At the r2SCAN+rVV10 level, a (310)-oriented surface of monoclinic BaCu2Sn2 (space group C2/m) shows an E_vac − EF of 3.40 eV.

At the r2SCAN level, a (101)-oriented surface of tetragonal ThHg6 (space group P4/mmm) shows an E_vac − EF of 3.99 eV.

According to r2SCAN, the (10-3) surface of LiTi3O6 (space group C2/m) has an E_vac − EF of 3.23 eV.

According to r2SCAN, a (112)-oriented surface of tetragonal Ni2B (space group I4/mcm) (ISPIN = 1) has an E_vac − EF of 4.88 eV.